DFT-PBEsol run on interfacial diffusion of P at the Cu(111)/TaN(0001) coincidence interface with Ta-terminated WC-type TaN, matched at 4:3 surface cells, rotated by 30°, TaN strained by -0.6% and -0.6% (remark: the same calculation in r2SCAN missed its lab check; an idealized interface) finished: excess energy of P on a substitutional site over the most favorable P configuration there = 0.00 eV, substitutional phosphorus–copper vacancy pair energy relative to the most stable phosphorus state there = 0.13 eV, interstitial or interstitialcy P defect energy, with the most stable P state there as zero = 0.40 eV
rev-vdW-DF2 run on Zr(CH3O)(MeCp)2 adsorbed on Si-terminated ZrSi2(021) (axes c < a < b) finished: q_ads (Bader) = 0.07 e, work function change upon adsorption at one adsorbate per 1.53 nm² = -1.33 eV, largest harmonic frequency of the adsorbed species = 3151 cm⁻¹
DFT-r2SCAN run on amorphous In-Ga-Zn oxide (In:Ga:Zn = 2:1:3), O atom (bonded to 3 In and 1 Zn; 3.41 Å from the defect) at an O vacancy holding one H (charge +1; as H on metal; the missing O was bonded to 2 In and 2 Zn; nearest metals Zn at 2.0 Å, In at 2.3 Å, In at 2.3 Å, Zn at 3.0 Å and Zn at 3.1 Å) (remark: such values missed their lab check; a learned potential made the glass) finished: C_Q(¹⁷O) = 2.17 MHz, electric-field-gradient (EFG) asymmetry η = 0.77
DFT-PBEsol run on bare (111)-oriented Cu, band of the bend of CH bonded to two C and Cu (mixed with the bend of CH bonded to two C and Ru; the 6th highest in wavenumber of 8 such; one mode per cell) at the reacting site after the step RuCp2 → Ru(C5H5)* + C5H5*, 0.9 nm² cell (remark: such values missed their lab check in r2SCAN+rVV10; the product may have lower forms) finished: harmonic wavenumber = 776 cm⁻¹
DFT-r2SCAN run on amorphous InGaZnO_x (In/Ga/Zn molar ratio 4/1/1), O atom (bonded to 3 In and 1 Zn; 3.05 Å from the defect) at an O vacancy (charge +2; the missing O was bonded to 2 In and 1 Ga; nearest metals Ga at 2.2 Å, In at 2.3 Å, In at 2.4 Å, Zn at 3.0 Å and In at 3.0 Å) (remark: such values missed their lab check; a learned potential made the glass; includes a lasting rearrangement of the glass) finished: C_Q(¹⁷O) = 4.44 MHz, electric-field-gradient (EFG) asymmetry η = 0.77
PBEsol on HSE06 geometries run on α-Al2O3 (R-3c), Ta on Al's site, charge +1, spin 1/2, about C1 symmetry, nucleus: O with 3 Al at 1.84 to 2.01 Å and 1 Ta at 1.99 Å, 1.99 Å from the atom with the most spin finished: isotropic hyperfine parameter a for ¹⁷O = 1.14 MHz, ¹⁷O dipolar hyperfine coupling T (A∥ = a_iso + 2T) = -8.01 MHz, nuclear quadrupole coupling constant of ¹⁷O = 1.67 MHz, spin density integrated over the atom's Voronoi cell = 0.074 electrons
r2SCAN+rVV10 run on hydroxylated monoclinic HfO2(-111) slab carrying 2.3 bridging and 2.3 terminal OH groups per square nanometer, band of the bend of OH bonded to Hf (one mode per cell) at the reacting site before the step O-H* + GaEt3 → O-GaEt2* + C2H6, 1.3 nm² cell (remark: such values missed their lab check in r2SCAN+rVV10) finished: harmonic wavenumber = 689 cm⁻¹
r2SCAN+rVV10 with HSE06 band edges run on antimonselite (Sb2Se3), Ru at an interstitial site (Ru_i) (remark: a lower state may be missing; such peaks were too low in GaN) finished: E_em (radiative h⁺ capture, initial charge -2) = 0.47 eV
TASK run on In on Al's site near the interface of Al2O3 on As-terminated In0.5Ga0.5As(001), 0.4 Å into the amorphous Al2O3 from interface 1, the upper As-terminated (001) face of In0.5Ga0.5As against Al2O3, at a site bonded to 4 O (remark: one site in one model; shallow levels aren't counted; includes a wider rearrangement of the stack) finished: stable charge state at the VBM of In0.5Ga0.5As = 0.00 e, stable charge q at the In0.5Ga0.5As conduction-band edge Fermi level position = -2 e
r2SCAN ΔSCF on r2SCAN+rVV10 geometries run on α-cristobalite SiO2(101) with 4.9 single silanols per nm², surface O atom (bonded to Si, and to Sb of the adsorbate; 0.4 Å below the adsorbate-free surface's top heavy atom) beside the adsorbed product of the step O-H* + SbCl3 → O-SbCl2* + HCl, coverage 0.61 per nm² (remark: its lab check passed, but had no case like this; the product may have lower forms) finished: initial-state part of BE(O 1s) − BE(substrate O 1s) = -0.26 eV
ωB97M-V without VV10//ωB97X-D3(BJ) run on gaseous Co(EtCp)F, name: (ethylcyclopentadienyl)fluorocobalt finished: permanent electric dipole moment = 3.24 D
PBEsol on rescaled r2SCAN geometries run on tantalum nitride (Ta2N) (P-31m), He at an interstitial site (He_i), most stable site, He taken from He gas (remark: not checked against measurements) finished: E_sol (no ZPE) = 4.60 eV, E_sol incl. r2SCAN ZPE = 4.71 eV
HISS run on aluminum nitride (AlN), Y replacing Al (Y_Al), net spin 1 μB at charge +1 and 0 μB at charge 0 (remark: such values missed their lab check) finished: structural relaxation energy of the q = +1 state from the atomic positions of the q = 0 state = 0.86 eV, S_HR in charge state +1, from the geometry of charge state 0 = 17, energy of the effective phonon mode at charge +1, 1D configuration coordinate for the +1/0 transition = 43 meV, structural relaxation energy of the q = 0 state from the atomic positions of the q = +1 state = 0.93 eV, S_HR in charge state 0, from the geometry of charge state +1 = 18, energy of the effective phonon mode at charge 0, 1D configuration coordinate for the +1/0 transition = 46 meV
DFT-HSE06 run on trigonal YOF, Ca replacing Y (Ca_Y) (remark: the carriers may be the host's own; a charge may not be stable; the host's gap may be too narrow; not checked against measurements) finished: (+/2+) double donor level above the valence band = 0.96 eV, (+/2+) double donor level below the conduction band = 5.68 eV
HSE06 ΔSCF on r2SCAN+rVV10 geometries run on bare Si0.5Ge0.5(100), with buckled dimers (p(2×2)), O atom (in O3Ru; bonded to Ru, and to Si and Ge of the surface; one of 2 alike) of reacted RuO4 (split into ORu (on Ge and Si), 2 × O (on Ge and Si) and O (on Si)), coverage 0.82 per nm² (remark: its lab check passed, but had no case like this; one random arrangement of the alloy; other products may be lower) finished: O 1s core-level binding energy (CLBE, from the surface's pre-adsorption vacuum level, aligned to one measured peak) = 535.23 eV
harmonic transition-state theory on rev-vdW-DF2 run on the reaction IrCp(CO)2* → Ir(cyclo[CCHCHCHCH])(CO)2* + H* on Ir(211) precovered with 7.7 CO per nm², 1.82 nm² cell (remark: this method missed its lab check on clean surfaces' barriers; may be too fast, as any rise to the separated fragments isn't counted) finished: log10 of the reactive sticking coefficient at 300 °C, neglecting site blocking by the layer = 0.0
LAK on r2SCAN geometries run on a-InZnO (In:Zn = 1:3), O atom (bonded to 1 In and 2 Zn; to 1 In and 3 Zn without the defect; 2.67 Å from the defect) at interstitial H (charge +1; as a hydroxyl; nearest metals Zn at 2.4 Å, Zn at 2.4 Å, Zn at 2.5 Å, Zn at 2.5 Å and In at 3.0 Å) (remark: such values missed their lab check; a learned potential made the glass; includes a lasting rearrangement of the glass; the sign means little, as η is near 1) finished: C_Q(¹⁷O) = -3.32 MHz
HSE06 on r2SCAN geometries run on GaAlAs2 (P-4m2) with Mg on 6.25% of the Al sites (6.8×10²⁰ cm⁻³), ordered alloy, periodic array of neutral dopants, at the undoped r2SCAN lattice, no spin-orbit coupling (remark: not checked against measurements) finished: number of delocalised holes introduced per dopant = 1, calculated host bandgap before doping = 1.825 eV
DFT-HSE06 run on zinc selenide (ZnSe), Ag replacing Zn (Ag_Zn), in its lowest form at each charge (remark: not checked against measurements) finished: ΔE_f (q = -1, E_F = E_VBM) at a hydrostatic volume change ΔV/V_0 = -1.5% = 43 meV, ΔE_f (q = -1, E_F = E_VBM) at a hydrostatic volume change ΔV/V_0 = +1.5% = -43 meV, strain-induced change in formation energy of the defect in charge state -1 with the Fermi level at the valence band maximum, most favourable orientation, (001) biaxial strain of -2% = -18 meV, strain-induced change in formation energy of the defect in charge state -1 with the Fermi level at the valence band maximum, most favourable orientation, (001) biaxial strain of +2% = -151 meV, strain-induced shift in formation energy for the lowest-energy defect orientation, uniaxial stress along [110], -1% strain, q = -1, E_F = E_VBM = -34 meV, strain-induced shift in formation energy for the lowest-energy defect orientation, uniaxial stress along [110], +1% strain, q = -1, E_F = E_VBM = -38 meV
CCSD(T)//ωB97X-D3(BJ) run on the gas-phase dissociation Mg(SiMe3)Cl → Mg(SiMe3) + Cl (remark: not checked against measurements) finished: bond dissociation energy at 0 K = 4.91 eV
r2SCAN on HSE06 geometries run on gallium nitride (GaN), Li–F defect pair (Li_Ga–F_i), charge -2, spin 1/2, about Cs symmetry, nucleus: Ga with 4 N at 1.95 to 1.97 Å, 2.66 Å from the atom with the most spin finished: ⁶⁹Ga quadrupolar coupling constant C_Q = 6.68 MHz, spin density integrated over the atom's Voronoi cell = -0.001 electrons
DFT-PBEsol run on BN (P63mc), wurtzite structure, in tension along [0001], other stresses relaxed finished: true stress at 1% tensile strain = 10.1 GPa, true stress at 2.5% tensile strain = 23.8 GPa, true stress at 5% tensile strain = 42.6 GPa, true stress at 7.5% tensile strain = 55.8 GPa, true stress at 8.8% tensile strain = 59.1 GPa, true stress at 10% tensile strain = 60.5 GPa
r2SCAN+rVV10 + harmonic transition-state theory on rescaled rev-vdW-DF2 geometries and vibrations run on out-diffusion of H toward the ferromagnetic Co(0001) surface, the most weakly bound atom of an adsorbed layer of 10.5 H atoms/nm² (5 per cell), with the others left on the surface, from its most stable site 2.15 to 4.3 Å deep to that up to 2.15 Å deep, no tunneling (remark: not checked against measurements) finished: log₁₀(k/s⁻¹) at 200 °C = 4.7, log₁₀(k/s⁻¹) at 300 °C = 6.2, log₁₀(k/s⁻¹) at 400 °C = 7.2
DD-RSH-CAM run on magnesium zinc oxide (MgZnO2) (Pmc21), C replacing O (C_O), an ordered alloy, on the 2a site with 2 Mg + 2 Zn neighbours at a mean 1.98 Å (remark: the host's gap may be too wide) finished: (0/2+) transition level above the valence band = 3.59 eV, (0/2+) transition level below the conduction band = 2.15 eV, (−/0) acceptor level above the valence band = 4.67 eV, (−/0) acceptor level below the conduction band = 1.06 eV